DFT results

Compound, System, Theory, Remark, C 1s BE shift from the vapor-phase Me2AlCl value for C with bonds to 3 H and Al [eV]
"surface of dried amorphous SiO₂, with exposed Si atoms under strain and 1.4 free OH per square nanometre", "C atom (bonded to 3 H and Al; one of 2 alike) of intact adsorbed AlMe2Cl, adsorbed at a surface density of 0.69 × 10¹⁴ per cm²", PBEsol ΔSCF on r2SCAN+rVV10 geometries, "not checked against measurements; one small patch, and a learned potential made the glass; the surface is metastable, as it has a lower form; at best metastable, as a reacted form is lower", -0.53